[DFT (LDA)] Cr4Al, (110) surface slab, about 9 Å thick ({310} on the underlying cubic axes), with Mo for the outermost Cr: electronic DOS in a window of about ±0.2 eV centered on the Fermi energy = 0.805 states/eV per atom
[WC] BaIrRhSi2 in I-4m2, No. 119, (100) facet, 6.1 Å film: electronic DOS in a window of about ±0.2 eV centered on the Fermi energy = 0.530 states/eV per atom
[hybrid DFT (HSE06)] Ir3B2 in Fdd2, No. 43, (010) facet, 12.0 Å film: electronic DOS in a window of about ±0.2 eV centered on the Fermi energy = 0.347 states/eV per atom
[EV93] gamma′-TiCo3 (remark: doubtful): electronic DOS in a window of about ±0.2 eV centered on the Fermi energy = 0.972 states/eV per atom, ⟨vF⟩ = 2.575 10⁵ m/s, spin polarization near the Fermi level = -88.16 %, maximum local spin moment = 1.169 μ_B
[DFT (r2SCAN)] tetragonal CePdAl3: electronic DOS in a window of about ±0.2 eV centered on the Fermi energy = 1.284 states/eV per atom
[DFT-PBEsol] V3W2Mo3 in Immm, No. 71, (100) facet, 7.7 Å film: electronic DOS in a window of about ±0.2 eV centered on the Fermi energy = 0.922 states/eV per atom
[WC] Ta3WRu2 in P4/mmm, (101) surface, 12.0 Å film: electronic DOS in a window of about ±0.2 eV centered on the Fermi energy = 0.826 states/eV per atom
[DFT-PBEsol] Ba2AuCu in Amm2, No. 38, (010) facet, 4.5 Å film (remark: doubtful): electronic DOS in a window of about ±0.2 eV centered on the Fermi energy = 0.678 states/eV per atom
[TASK] BaCrS2 in P4/nmm, No. 129: electronic DOS in a window of about ±0.2 eV centered on the Fermi energy = 0.124 states/eV per atom, spin polarization near the Fermi level = 100 %, maximum local spin moment = 3.847 μ_B
[HLE17] Ti6Al2O, (0001) surface slab, about 9 Å thick (on the ordered crystal's own axes), with Hf for the outermost Ti: electronic DOS in a window of about ±0.2 eV centered on the Fermi energy = 1.160 states/eV per atom
[DFT (LDA)] LiNi2Si, (110) film, about 10 Å thick, with Cd for the outermost Li: electronic DOS in a window of about ±0.2 eV centered on the Fermi energy = 0.571 states/eV per atom
[hybrid DFT (HSE06)] Pt4Ag5 in I4/mmm, No. 139: electronic DOS in a window of about ±0.2 eV centered on the Fermi energy = 0.348 states/eV per atom